According to HSE06, In substituting for Sb (site 1 of 2) in Y6Bi2Sb3Te (P-1, #2) (1-in-9 replacement) has a DOS near E_F (about ±0.4 eV) of 0.175 states/eV per atom. According to PBEsol, Zn substituting for In (site 2 of 3) in PtIn5 (Fmmm, #69) (1-in-20 replacement) has a DOS near E_F (about ±0.4 eV) of 0.276 states/eV per atom. According to OFR2, Sc substituting for Yb in inverse perovskite Yb3PbO (8.33% Sc-doped) has a DOS near E_F (about ±0.4 eV) of 0.300 states/eV per atom. According to PBEsol, MoW8Ir3Pt3Al9 (P1, #1) has a DOS near E_F (about ±0.4 eV) of 0.723 states/eV per atom and an E_mix (ref. Mo3IrPtAl3 and W3IrPtAl3, both P3) of 0.430 meV atom⁻¹. According to PBEsol, NiCuSn4 (P4/mmm, #123) has a DOS near E_F (about ±0.4 eV) of 0.411 states/eV per atom. At the r²SCAN level, a neutral Ti monovacancy (13-fold site) in Ti6FeGe2 (P-62m, #189) (cell size N_atoms = 27) shows a DOS near E_F (about ±0.4 eV) of 0.978 states/eV per atom. At the HSE06 level, neutral antisite Ni on the Ti sublattice in TiNi2Al (P6_3/mmc, #194) (cell size N_atoms = 32) shows a DOS near E_F (about ±0.4 eV) of 0.468 states/eV per atom. According to GAM, In substituting for Co in Heusler Co2FeSi (1-in-16 replacement) has a DOS near E_F (about ±0.4 eV) of 0.760 states/eV per atom, a near-E_F spin polarization of -60.04 %, a total spin magnetic moment of the cell of 44.68 Bohr magnetons and a largest on-site spin moment of 2.979 Bohr magnetons. At the mBEEF level, neutral antisite Pt on the Sn sublattice in half-Heusler MgPtSn (cell size N_atoms = 24) shows a DOS near E_F (about ±0.4 eV) of 0.441 states/eV per atom. At the PBEsol level, MgAu6Zn5 (Immm, #71) shows a DOS near E_F (about ±0.4 eV) of 0.230 states/eV per atom. At the optB88-vdW level, a neutral Nb monovacancy in NbCuSe2 (P6_3mc, #186) (cell size N_atoms = 32) shows a DOS near E_F (about ±0.4 eV) of 0.288 states/eV per atom. At the r²SCAN level, a neutral C-on-Zn antisite in Mn3ZnC2 (P63/mmc) (48-atom cell) shows a DOS near E_F (about ±0.4 eV) of 0.425 states/eV per atom, a near-E_F spin polarization of -27.08 %, a total spin magnetic moment of the cell of 57.39 Bohr magnetons and a largest on-site spin moment of 2.759 Bohr magnetons.